- cubic Fe3Co4S [Im-3m, No. 229]: DFT-PBE total magnetic moment per atom 1.88 μB per atom
- orthorhombic NpCoSi [Pnma, No. 62]: DFT-r2SCAN (remark: the magnetic order is undecided) total magnetic moment per atom 0.98 μB per atom
- orthorhombic EuBiSb [Cmcm, No. 63]: r2SCAN+rVV10 total magnetic moment per atom 0.00 μB per atom
- Li3YSc2Si3 [Amm2]: DFT-PBE total magnetic moment per atom 0.00 μB per atom
- tetragonal CuF2 [I41/amd, No. 141]: r2SCAN+D4 total magnetic moment per atom 0.00 μB per atom
- monoclinic FeO(OH) [Pm, No. 6]: r2SCAN+rVV10 total magnetic moment per atom 0.00 μB per atom
- orthorhombic ThRhGe [Pnma, No. 62]: DFT-PBEsol total magnetic moment per atom 0.00 μB per atom
- LuAcWO6 [P6322]: DFT-r2SCAN total magnetic moment per atom 0.00 μB per atom
- LiCaLaF6 [P3]: DFT-r2SCAN total magnetic moment per atom 0.00 μB per atom
- monoclinic Bi2HgSe4 [C2/m, No. 12]: r2SCAN+rVV10 total magnetic moment per atom 0.00 μB per atom
- tetragonal Sr2CuO2Br2 [I4/mmm, No. 139]: DFT-r2SCAN total magnetic moment per atom 0.00 μB per atom
- V3Re5B4 [Amm2]: DFT-r2SCAN total magnetic moment per atom 0.00 μB per atom
- tetragonal Mo3O7 [I-4m2, No. 119]: DFT-PBEsol total magnetic moment per atom 0.00 μB per atom
- tetragonal KYW2O8 [P4/nnc, No. 126]: DFT-HSE06 total magnetic moment per atom 0.00 μB per atom
- orthorhombic SrNiO2 [Cmcm, No. 63]: r2SCAN+U total magnetic moment per atom 0.00 μB per atom
- cubic GdMgTl2 [Fm-3m, No. 225]: DFT (LDA) total magnetic moment per atom 0.00 μB per atom
- monoclinic Sr2EuI4Cl2 [C2/c, No. 15]: DFT-PBE total magnetic moment per atom 0.78 μB per atom
- Mg3BiSb [P3m1]: HSE06+D3 total magnetic moment per atom 0.00 μB per atom
- ErAuGe [P63mc]: DFT-PBE (remark: 4f moments left out) total magnetic moment per atom 0.00 μB per atom
- trigonal MnRe2O8 [P-3m1, No. 164]: r2SCAN+rVV10 total magnetic moment per atom 0.00 μB per atom
- orthorhombic Rb2ZrTe3 [Cmcm, No. 63]: DFT-PBE total magnetic moment per atom 0.00 μB per atom
- monoclinic Cu5Fe2Cr3O10 [C2/m, No. 12]: r2SCAN+U total magnetic moment per atom 0.00 μB per atom
- Cr2IrB2 [Pnnm]: DFT-r2SCAN total magnetic moment per atom 0.00 μB per atom
- monoclinic MnAlOF5 [Pc, No. 7]: r2SCAN+U total magnetic moment per atom 0.00 μB per atom